{"formula": "zincblende GaAs", "case": "vanadium-for-Ga substitution, charge -1, spin 3/2, about C3v symmetry, nucleus: As with 4 Ga at 2.44 to 2.45 Å, 6.31 Å from the atom with the most spin, mean of 3 alike", "xc": "DD-PBE0 on HSE06 geometries", "remark": "the isotropic part lacks core polarization", "Fermi contact hyperfine constant of ⁷⁵As [MHz]": 24.4, "⁷⁵As dipolar hyperfine coupling A_dip (A∥ = A_iso + 2A_dip) [MHz]": 1.01}